bare W(110) slab, Mo(CO)6 adsorbed on a full inhibitor layer of methanesulfonic acid (bound by MeSO3H → CH3SO3* + ½ H2; 6.1 per nm²), less one molecule per cell,, lateral cell area 1.48 nm², under 10 Pa of gas
functional: transition-state theory on rev-vdW-DF2//r2SCAN+rVV10
remark: not checked against measurements; the reference layer relaxed to a lower form; with estimated vibrations
log10(equilibrium coverage) of the molecularly adsorbed species at 250 °C, as a fraction of sites and with reactions neglected: -10.3

bare Mo(110) slab, Mo(CO)6 adsorbed on a full inhibitor layer of pyridine (bound by pyridine → C5H4N* + ½ H2; 4.6 per nm²), less one molecule per cell,, lateral cell area 1.54 nm², under 10 Pa of gas
functional: transition-state theory on optB88-vdW//r2SCAN+rVV10
remark: not checked against measurements; it binds more strongly between the inhibitors; with estimated vibrations
log10(equilibrium coverage) of the molecularly adsorbed species at 250 °C, as a fraction of sites and with reactions neglected: -7.8

bare Ru(0001) slab, bis(diethylamino)silane adsorbed, lateral cell area 1.57 nm², under 10 Pa of gas
functional: transition-state theory on r2SCAN+rVV10
log10(equilibrium coverage) of the molecularly adsorbed species at 250 °C, as a fraction of sites and with reactions neglected: -0.1

NH2/NH-terminated amorphous Si3N4 (4.3 NH2/nm², 4.3 NH/nm²), MoO2Cl2 adsorbed on a full inhibitor layer of butylamine (bound by BuNH2 → C4H11N*; 1.7 per nm²), less one molecule per cell,, lateral cell area 1.16 nm², under 10 Pa of gas
functional: transition-state theory on rev-vdW-DF2//r2SCAN+rVV10
remark: not checked against measurements; one patch of a glass that a learned potential made; the slab has a lower form; with estimated vibrations
log10(equilibrium coverage) of the molecularly adsorbed species at 400 °C, as a fraction of sites and with reactions neglected: -3.1

bare Cu(111), H2O adsorbed on a full inhibitor layer of 2,2,6,6-tetramethyl-3,5-heptanedione (enol) (bound by Hthd → C11H19O2* + ½ H2; 1.3 per nm²), 1.48 nm² cell, gas at 10 Pa
functional: transition-state theory on r2SCAN+rVV10
remark: this method missed its lab check on layers' densities and losses; includes a rearrangement of the surface
log10(equilibrium coverage) of the molecularly adsorbed species at 250 °C, as a fraction of sites and with reactions neglected: -5.7

a-SiO2 with an OH site density of 4.1 sites/nm², triethylaluminium adsorbed, lateral cell area 1.45 nm², under 10 Pa of gas
functional: transition-state theory on r2SCAN+rVV10
remark: not checked against measurements; one patch of a glass that a learned potential made; the slab has a lower form
log10(equilibrium coverage) of the molecularly adsorbed species at 250 °C, as a fraction of sites and with reactions neglected: -4.3

a-HfO2 with an OH site density of 6.7 sites/nm², methoxo(methyl)bis(methylcyclopentadienyl)hafnium adsorbed on a full inhibitor layer of acetic acid (bound by AcOH + OH* → C2H3O2* + H2O; 6.7 per nm²), lateral cell area 1.19 nm², under 10 Pa of gas
functional: transition-state theory on optB88-vdW//r2SCAN+rVV10
remark: not checked against measurements; one patch of a glass that a learned potential made; with estimated vibrations
log10(equilibrium coverage) of the molecularly adsorbed species at 250 °C, as a fraction of sites and with reactions neglected: -4.7

clean TiN(100) surface, tricarbonyl(2,3-dimethylbutadiene)ruthenium adsorbed on a full inhibitor layer of ethanol (bound by EtOH → C2H5O* + ½ H2; 6.7 per nm²), lateral cell area 1.78 nm², under 10 Pa of gas
functional: transition-state theory on r2SCAN+rVV10
remark: not checked against measurements; with estimated vibrations
log10(equilibrium coverage) of the molecularly adsorbed species at 250 °C, as a fraction of sites and with reactions neglected: -11.1

a-Al2O3 with an OH site density of 7.2 sites/nm², WCl5 adsorbed on a full inhibitor layer of bis(dimethylamino)dimethylsilane (bound by SiMe2(NMe2)2 + H* → SiC4H12N* + C2H7N; 1.8 per nm²), lateral cell area 1.11 nm², under 10 Pa of gas
functional: transition-state theory on rev-vdW-DF2//r2SCAN+rVV10
remark: not checked against measurements; it binds more strongly between the inhibitors; one patch of a glass that a learned potential made; rates may be too high at low temperature; the slab has a lower form; with estimated vibrations
log10(equilibrium coverage) of the molecularly adsorbed species at 400 °C, as a fraction of sites and with reactions neglected: -9.4

a-Ta2O5 with an OH site density of 4.7 sites/nm², bis(ethylcyclopentadienyl)ruthenium adsorbed on a full inhibitor layer of acetic acid (bound by AcOH + OH* → C2H3O2* + H2O; 3.9 per nm²), lateral cell area 1.27 nm², under 10 Pa of gas
functional: transition-state theory on optB88-vdW//r2SCAN+rVV10
remark: not checked against measurements; one patch of a glass that a learned potential made; the slab has a lower form; with estimated vibrations
log10(equilibrium coverage) of the molecularly adsorbed species at 250 °C, as a fraction of sites and with reactions neglected: -4.7

Si(100)-2×1:H, with a single H on every dimer atom, (cyclopentadienyl)trimethoxohafnium adsorbed, lateral cell area 1.18 nm², under 10 Pa of gas
functional: transition-state theory on rev-vdW-DF2//r2SCAN+rVV10
remark: not checked against measurements
log10(equilibrium coverage) of the molecularly adsorbed species at 250 °C, as a fraction of sites and with reactions neglected: -11.2